First-principles data

| compound | symmetry | case | method | result | measured |
|---|---|---|---|---|---|
| Sr2Au6Ge3 | P31m, No. 157 | - | r2SCAN+SOC | density of states within about 0.4 eV of the Fermi level 0.375 states/eV per atom | - |
| Ta2Mo2S7Te | P3m1, No. 156 | - | r2SCAN+D3(BJ) | density of states within about 0.4 eV of the Fermi level 0.387 states/eV per atom | - |
| CaMnIn4Se8 | R3m, No. 160 | - | DFT (PBEsol) | density of states within about 0.4 eV of the Fermi level 0.174 states/eV per atom; spin polarisation near the Fermi level 48.80 %; largest spin moment on one atom 4.161 μB | - |
| SrMgCu2 | P63/mmc, No. 194 | neutral Sr monovacancy (VSr), supercell of 32 atoms | r2SCAN-L | density of states within about 0.4 eV of the Fermi level 0.467 states/eV per atom | - |
| Ag5Al3 | Cm, No. 8 | neutral H in an interstitial position (H_i), supercell of 32 atoms | HISS | density of states within about 0.4 eV of the Fermi level 0.174 states/eV per atom | - |
| MgRh2Pt | P4/mmm, No. 123 | Cd atom occupying a Mg lattice site (CdMg), substitution level 1/8 | mBEEF | density of states within about 0.4 eV of the Fermi level 0.758 states/eV per atom | - |
| Ba2MgPd4In3 | C222 | Rb substituting for Ba, 1 in 6 | hybrid DFT (HSE06) | density of states within about 0.4 eV of the Fermi level 0.430 states/eV per atom | - |
| Sc7Cl12 | R-3, No. 148 | In atom occupying a Sc lattice site (InSc) (6-fold site), substitution level 1/14 | DFT (PBEsol) | density of states within about 0.4 eV of the Fermi level 0.674 states/eV per atom | - |
| Ti2TaNbO8 | Cm, No. 8 | N atom occupying an O lattice site (NO) (site 1 of 8), substitution level 1/32 | DFT (PBEsol) | density of states within about 0.4 eV of the Fermi level 0.429 states/eV per atom | - |
| Ca6Au5Cu | C2/m, No. 12 | - | hybrid DFT (HSE06) | density of states within about 0.4 eV of the Fermi level 0.578 states/eV per atom | - |
| Hf2VS4Se2 | P-3m1, No. 164 | - | rVV10 | density of states within about 0.4 eV of the Fermi level 0.317 states/eV per atom; spin polarisation near the Fermi level 64.62 %; largest spin moment on one atom 1.208 μB | - |
| Sc3Pd2Zn7 | C2/m | - | hybrid DFT (HSE06) | density of states within about 0.4 eV of the Fermi level 0.539 states/eV per atom | - |
| Y5Ga2Sn | Fmmm, No. 69 | Sb atom occupying a Sn lattice site (SbSn), substitution level 1/4 | hybrid DFT (HSE06) | density of states within about 0.4 eV of the Fermi level 0.694 states/eV per atom | - |
| Hf5TiC3N3 | P3m1, No. 156 | - | DFT-LDA | density of states within about 0.4 eV of the Fermi level 0.255 states/eV per atom | - |
| Sr2Ca3Zn2 | P-1, No. 2 | neutral Sr-on-Ca antisite (SrCa) (3-fold site), supercell of 35 atoms | DFT (r2SCAN) | density of states within about 0.4 eV of the Fermi level 1.077 states/eV per atom | - |
| Au3Zn8 | C2/m | - | optPBE-vdW | density of states within about 0.4 eV of the Fermi level 0.238 states/eV per atom | - |
| MnTe2 | P-3m1, No. 164 | - | SCAN+rVV10 | density of states within about 0.4 eV of the Fermi level 0.369 states/eV per atom; spin polarisation near the Fermi level 70.01 %; largest spin moment on one atom 3.782 μB | MnTe2 (cubic, Pa-3): ordered moment 5 μB (for Mn, 4.2 K) |
| Sr4YSe5 | I4/m, No. 87 | - | DFT-LDA | density of states within about 0.4 eV of the Fermi level 0.272 states/eV per atom | - |
| monoclinic WP2 | - | - | PBEsol+SOC | density of states within about 0.4 eV of the Fermi level 0.320 states/eV per atom | - |
| CdSiAs2 | P-4m2, No. 115 | neutral As monovacancy (VAs), supercell of 32 atoms | DFT (PBEsol) | density of states within about 0.4 eV of the Fermi level 0.239 states/eV per atom | - |
| Ge2Si3C5 | Imm2, No. 44 | neutral C-on-Ge antisite (CGe) (next to 2 C), supercell of 50 atoms | DFT (r2SCAN) | density of states within about 0.4 eV of the Fermi level 0.068 states/eV per atom | - |
| La8Bi2AsP3Te2 | C2/m, No. 12 | - | HSE12s | density of states within about 0.4 eV of the Fermi level 0.284 states/eV per atom; energy of mixing from La4BiAs2Te and La4BiP2Te in the P2/m structure 0.698 meV/atom | - |
| Zr4Nb2C3N3 | C2/m, No. 12 | neutral C monovacancy (VC) (site 2 of 2), supercell of 36 atoms | DFT (PBEsol) | density of states within about 0.4 eV of the Fermi level 0.309 states/eV per atom | - |
| GaSiTe4 | I-4, No. 82 | S atom occupying a Te lattice site (STe), substitution level 1/20 | DFT (PBEsol) | density of states within about 0.4 eV of the Fermi level 0.508 states/eV per atom | - |